r2SCAN on HSE06 geometries predicts that a nearest-neighbor Sc<sub>Mg</sub>–Sc<sub>Mg</sub> pair in magnesium oxide (MgO) (space group Fm-3m, cubic) (charge +1, spin 1/2, about D2h symmetry, nucleus: O with 5 Mg at 2.09 to 2.13 Å and 1 Sc at 2.17 Å, 2.17 Å from the atom with the most spin, mean of 4 alike) has a quadrupole coupling eQVzz/h of ¹⁷O of -0.38 MHz and a net spin on the atom (in its Voronoi cell) of 0.017 electrons.

HSE06-D3(BJ)//r2SCAN+rVV10 gives the etch step (*Ge)SiBr3 → *GeBr + SiBr2(g) (SiBr2 leaving) on (111)-oriented germanium in which every top surface atom carries one H atom (1.25 nm² slab model) (remark: r2SCAN+rVV10 missed its lab check on barriers; the saddle may be that of another motion) an activation barrier of 1.79 eV, a reverse barrier (from the adsorbed products) of 0.27 eV and an overall barrier (largest rise from any state to a later one, desorption included) of 2.24 eV.

r²SCAN predicts that diffusion of the pair of substitutional W and a vacancy on Al sites along the Σ3 (112)[1-10] symmetric tilt grain boundary in CsCl-type IrAl (remark: not checked against measurements; may depend on the cell's width; a path might leave an antisite behind; not relaxed in its magnetic state) has a migration barrier (along [11-1]) of 4.14 eV.

transition-state theory on r2SCAN+rVV10 gives a single Au adatom on Mg(0001) (remark: this method missed its lab check on barriers; only a scale, as the barrier is under 3 kT) a rate per path of hopping in the easiest direction (25 °C) of 3.2e+11 s⁻¹, a rate per path of hopping in the easiest direction (100 °C) of 4.4e+11 s⁻¹, a rate per path of hopping in the easiest direction (250 °C) of 6.2e+11 s⁻¹ and a rate per path of hopping in the easiest direction (400 °C) of 7.5e+11 s⁻¹.

r²SCAN gives Pd2Al3 (space group P-3m1) (D513 structure, in tension along [10-10], other stresses relaxed) a true tensile stress (at 15% tensile strain) of 15.0 GPa, a true tensile stress (at 17.5% tensile strain) of 15.4 GPa, a true tensile stress (at 20% tensile strain) of 15.6 GPa, a true tensile stress (at 22.5% tensile strain) of 15.5 GPa and a true tensile stress (at 25% tensile strain) of 15.2 GPa.

GGA-PBEsol gives Hf<sub>0.5</sub>Zr<sub>0.5</sub>O<sub>2</sub> in the polar orthorhombic Pca2_1 structure with La replacing 3.12% and Gd replacing 3.12% of the cations, charge-balanced by vacancies on 1.56% of the O sites (zero pressure, one Hf<sub>15</sub>Zr<sub>15</sub>LaGdO<sub>63</sub> SQS) (remark: not checked against measurements; 4f levels left out) a theoretical band gap (counting any defect levels) of 3.40 eV.

r2SCAN+rVV10//rev-vdW-DF2 gives CO-precovered Rh(111) (9.9 CO per nm²) with adsorbed H<sub>2</sub>O<sub>2</sub> (lateral cell area: 1.01 nm²) (remark: the same calculation in rev-vdW-DF2 missed its lab check on clean surfaces; the slab's lower magnetic state isn't used) an adsorption energy (negative if bound) of -0.96 eV.

LAK on r2SCAN geometries predicts that a Zn atom (bonded to 4 O; 3.61 Å from the defect) (the lower in coupling of 2 such) at an O vacancy holding two H (charge 0; as two H on metals; the missing O was bonded to 2 Ga and 1 Zn; nearest metals Zn at 1.7 Å, Ga at 2.3 Å, Ga at 2.3 Å, Zn at 3.4 Å and Ga at 3.4 Å) in amorphous Ga-Zn-O with Ga:Zn = 1:2 (remark: such values missed their lab check; a learned potential made the glass) has a quadrupole coupling C_Q of ⁶⁷Zn of -15.6 MHz.

r²SCAN predicts that a Ga atom (bonded to 5 O; to 4 O without the defect; 3.24 Å from the defect) at an O vacancy (charge 0; the missing O was bonded to 2 In, 1 Ga and 1 Zn; nearest metals In at 1.8 Å, Zn at 1.9 Å, In at 2.3 Å, Zn at 3.2 Å and Ga at 3.2 Å) in amorphous 1:3:2 indium-gallium-zinc oxide (remark: not checked against measurements; a learned potential made the glass; includes a lasting rearrangement of the glass; with the core hole its sign may differ) has an initial-state Ga 1s binding-energy shift (relative to its element's mean in the defect-free film) of 0.62 eV and an initial-state Ga 1s binding-energy shift (relative to the same atom without the defect) of 0.43 eV.

r2SCAN on HSE06 geometries gives the Pt<sub>Al</sub> defect in alpha-alumina (charge -2, spin 1/2, about C1 symmetry, nucleus: O with 3 Al at 1.76 to 1.89 Å and 1 Pt at 2.02 Å, 2.02 Å from the atom with the most spin) (remark: this charge is never the stable one) a quadrupole coupling eQVzz/h of ¹⁷O of 1.80 MHz and a net spin on the atom (in its Voronoi cell) of 0.039 electrons.

DD-PBE0 on HSE06 geometries predicts that the Ni<sub>Si</sub> defect in 3C-silicon carbide (space group F-43m, cubic) (3C polytype, charge 0, spin 1, about Cs symmetry, nucleus: Ni with 4 C at 1.95 to 1.96 Å, part of the defect and with the most spin) (remark: transition-metal guests' couplings missed their lab check; much of the isotropic part may be the PAW potential's error; the orbital term is left out, and may be large) has an isotropic ⁶¹Ni hyperfine coupling a of 30.9 MHz.

HSE predicts that Mg on Ga's site next to Zn on Ga's site in wurtzite GaN (space group P63mc) (charge -1, spin 1/2, about C1 symmetry, nucleus: Zn with 4 N at 1.99 to 2.06 Å, part of the defect, 2.06 Å from the atom with the most spin) (remark: the isotropic part lacks core polarization) has a principal ⁶⁷Zn hyperfine value (smallest in size) of -30.7 MHz, a principal ⁶⁷Zn hyperfine value (middle in size) of -48.0 MHz and a principal ⁶⁷Zn hyperfine value (largest in size) of -56.9 MHz.

rev-vdW-DF2 predicts that the reaction Al(CH3CH(CH2)CH3)(N(CH3)2)* → Al(CH3CH(CH2)CH3)* + N(CH3)2* on Al-terminated D023-ZrAl3(110) has a Al-N distance in the transition state (breaking bond) of 3.11 Å, a magnitude of the transition state's imaginary frequency (rigid slab) of 105 cm-1, a net Bader charge on the adsorbate in the transition state of -0.84 e and a zero-point correction to the forward barrier of -0.05 eV.

HSE06 on r2SCAN+rVV10 geometries predicts that h-BN-like BeO with 41.7% Zn substitution on the cation sublattice, layers constrained to be planar (zero pressure, one Be<sub>28</sub>Zn<sub>20</sub>O<sub>48</sub> SQS) (remark: this method missed its lab check) has a theoretical band gap (counting any defect levels) of 4.61 eV.

harmonic transition-state theory on RPBE//rev-vdW-DF2 gives CH<sub>3</sub>CH<sub>2</sub>I(ads) → C<sub>2</sub>H<sub>5</sub>(ads) + I(ads) on Mo(110) at an I precoverage of 5.3 nm⁻² (lateral cell area: 1.12 nm²) (remark: the reactant is unbound in this method, so this means little) a log10 of the forward rate constant in s⁻¹ (200 °C) of 3.0, a log10 of the forward rate constant in s⁻¹ (300 °C) of 4.7 and a log10 of the forward rate constant in s⁻¹ (400 °C) of 5.9.

r2SCAN+rVV10 with HSE06 band edges predicts that Nb on Pb's site in galena (PbS) (space group Fm-3m) (in the growth that favours it most, with chemical potentials relative to the elements of -1.57 eV for Nb and 0 eV for Pb) (remark: not checked against measurements) has a formation energy with Fermi level at valence band top (charge +3) of -0.28 eV and a formation energy with Fermi level in mid gap of 0.93 eV.